Computed values

| formula | space group | functional | magnetization M [Bohr magnetons per atom] |
|---|---|---|---|
| orthorhombic NiBaSb2 | Pmma | r2SCAN meta-GGA | 0.00 |
| TlI | I41md | r2SCAN+rVV10 | 0.00 |
| orthorhombic BeNiP | Pnma | r2SCAN meta-GGA | 0.00 |
| NaGd2F7 | P-1 | DFT (PBE) | 1.40 |